DFT results

HSE06@PBE run on moissanite-6H (silicon carbide), +3.6% shear strain between [11-20] and [0001] finished: calculated E_g^dir = 4.125 eV; vs experiment: unstrained SiC (3C, F-43m): smallest direct gap = 6.0 eV (298 K)
GGA-PBE run on rutile TiO2 (P42/mnm), -1.5% biaxial strain in the (100) plane finished: calculated E_g^dir = 1.950 eV; vs experiment: unstrained TiO2 (rutile, P42/mnm): smallest direct gap = 3.2 eV
HSE06@PBE run on NbReS4, ultrathin sheet finished: calculated E_g^dir = 2.072 eV
HSEsol run on CuAu-I ordered InGaAs2 (P-4m2) finished: calculated E_g^dir = 0.610 eV; vs experiment: Ga0.5In0.5As (alloy, F-43m): band gap = 0.72 eV (polycrystal, 300 K, direct, n = 5e16 to 2.5e18 cm-3, photoconductivity)
GGA-PBEsol run on tetragonal ordered Ba0.5Ca0.5TiO3 (P4/mmm), +2.25% uniaxial strain along [100], other dimensions held finished: calculated E_g^dir = 1.972 eV
GGA-PBEsol run on monoclinic Ca4GeN4 (P2_1/c), -3% biaxial strain in the (010) plane finished: calculated E_g^dir = 1.511 eV
GGA-PBEsol run on ZrS2 (zirconium disulfide), ultrathin sheet, +4.8% uniaxial strain in its plane, at right angles to a shortest lattice vector, other dimensions held finished: calculated E_g^dir = 1.351 eV
HSE06@PBE run on trigonal ordered InSe0.75S0.25 (P3m1), -1% uniaxial strain along [1-100] finished: calculated E_g^dir = 1.092 eV
HSE06@PBE run on rhombohedral tungsten disulfide, -2.25% biaxial strain in the (0001) plane, other dimensions held finished: calculated E_g^dir = 2.856 eV; vs experiment: unstrained WS2 (3R, R3m): smallest direct gap = 2.06 eV (77 K, A exciton transition energy, exciton binding not added)
HSE run on antifluorite magnesium stannide (Fm-3m), on the lattice of Mg2Pb (remark: doubtful: the gap is so narrow that the bands may be crossed or inverted) finished: calculated E_g^dir = 1.903 eV; vs experiment: unstrained Mg2Sn (Fm-3m): smallest direct gap = 1.2 eV
DFT-LDA run on tetragonal ordered Hf0.25Zr0.75S2 (P-4m2) finished: calculated E_g^dir = 0.668 eV
GGA-PBEsol run on InGaO3 (R3c) finished: calculated E_g^dir = 1.742 eV; vs experiment: InGaO3 (β-Ga2O3 type, C2/m): band gap = 3.3 eV (approximate)
PBE+D3 run on GaAl6N7 (R3m), at 20 GPa finished: calculated E_g^dir = 3.869 eV
GLLB-SC run on BiInGa2O6 (R3), +3.6% shear strain between [1-100] and [0001] finished: calculated E_g^dir = 3.956 eV
HSE06@PBE run on cubic Cs2YAgF6 (Fm-3m), +1.5% biaxial strain in the (110) plane finished: calculated E_g^dir = 5.561 eV
GGA-PBE run on trigonal GaAl2PAs2 (P3m1), +2.25% biaxial strain in the (0001) plane, other dimensions held finished: calculated E_g^dir = 0.758 eV